Simulation summary

compound & system & functional & result \\
\hline
CFCCHC(CF2)O on Al-terminated θ-CuAl2(001) & - & rev-vdW-DF2 & shortest bond from adsorbate O to surface Al 1.90 Å; shortest bond from adsorbate C to surface Al 1.99 Å; O-C bond length within the adsorbate 1.35 Å; longest C-C bond length within the adsorbate 1.48 Å; longest C-F bond length within the adsorbate 1.41 Å \\
acac adsorbed on Al/Ni-terminated NiAl(110) & acac: acetylacetonate & rev-vdW-DF2 & shortest bond from adsorbate O to surface Al 1.83 Å; longest C-C bond length within the adsorbate 1.50 Å; C-O bond length within the adsorbate 1.29 Å \\
AcOH/Al(111) (clean surface) & molecular adsorption, coverage 0.91 nm⁻² & rev-vdW-DF2 & shortest bond from adsorbate O to surface Al 1.82 Å \\